DFT results

Formula & Functional & Result \\
\hline
Au grown pseudomorphically on Rh(110) & r2SCAN+rVV10 & in-plane biaxial strain relative to the film's own bulk fcc (110) (positive = tensile) -7.6 % \\
pseudomorphic Co on clean Ta-terminated θ-TaN(0001) & r2SCAN+rVV10 & epitaxial strain vs. relaxed hcp (0001) of the film material (tension > 0) 18.9 % \\
Al grown pseudomorphically on Zn(0001) & r2SCAN+rVV10 & in-plane biaxial strain relative to the film's own bulk fcc (111) (positive = tensile) -8.0 % \\
coherently strained Pb film on a WSe$_2$ monolayer & r2SCAN+rVV10 & in-plane biaxial strain relative to the film's own bulk fcc (111) (positive = tensile) -5.8 % \\
Cu grown pseudomorphically on Au(111) & r2SCAN+rVV10 & in-plane biaxial strain relative to the film's own bulk fcc (111) (positive = tensile) 15.2 % \\
Co grown pseudomorphically on Ni(111) & r2SCAN+rVV10 & epitaxial strain vs. relaxed hcp (0001) of the film material (tension > 0) -0.5 % \\
Pt grown pseudomorphically on Ir(110) & r2SCAN+rVV10 & in-plane biaxial strain relative to the film's own bulk fcc (110) (positive = tensile) -2.3 % \\
Al grown pseudomorphically on Ag(110) & r2SCAN+rVV10 & in-plane biaxial strain relative to the film's own bulk fcc (110) (positive = tensile) 2.2 % \\
V grown pseudomorphically on W(110) & r2SCAN+rVV10 & lattice misfit of the film to the substrate, relative to the film's own bcc (110) (positive = film under tensile strain) 6.3 % \\
Ti grown pseudomorphically on Os(0001) & r2SCAN+rVV10 & epitaxial strain vs. relaxed hcp (0001) of the film material (tension > 0) -6.7 % \\
Fe grown pseudomorphically on Pd(100) & r2SCAN+rVV10 & lattice misfit of the film to the substrate, relative to the film's own bcc (100) (positive = film under tensile strain) -3.6 % \\
Ta grown pseudomorphically on Rh(100) & r2SCAN+rVV10 & lattice misfit of the film to the substrate, relative to the film's own bcc (100) (positive = film under tensile strain) -18.7 %; biaxial misfit strain relative to fcc (100) at equal atomic volume (tensile positive) -8.7 % \\
Ir grown pseudomorphically on Pd(110) & r2SCAN+rVV10 & in-plane biaxial strain relative to the film's own bulk fcc (110) (positive = tensile) 1.5 % \\
Pt grown pseudomorphically on Ag(110) & r2SCAN+rVV10 & in-plane biaxial strain relative to the film's own bulk fcc (110) (positive = tensile) 3.9 % \\
Pt grown pseudomorphically on Zr(0001) & r2SCAN+rVV10 & in-plane biaxial strain relative to the film's own bulk fcc (111) (positive = tensile) 16.5 % \\
pseudomorphic Rh on Ag(100) & r2SCAN+rVV10 & in-plane biaxial strain relative to the film's own bulk fcc (100) (positive = tensile) 7.6 %; ε$_{xx}$ = ε$_{yy}$ relative to bcc (100) at equal atomic volume (positive = tension) -4.1 % \\